Q: What does HSE12 give for CoPtPd₂ in I-4m2?
A: The theoretical Eg is 0.0 eV.

Q: What does HSE06 give for Cs₂CuBrCl₆ in I4/mmm ([001], [100] shear strain component = +3%)?
A: The theoretical Eg is 1.5 eV.

Q: What does PBEsol give for Ge₇Si₆C in R3m (at p = 12 GPa)?
A: The D(E) averaged from about 0.4 eV below to about 0.4 eV above EF is 0.101 states/eV per atom.

Task: estimate the CHGNet 0.3.0 (machine-learned potential) result for LiRuSi2O6 in R3 (remark: without LO-TO splitting).
Answer: ω_max(Γ) 711 cm-1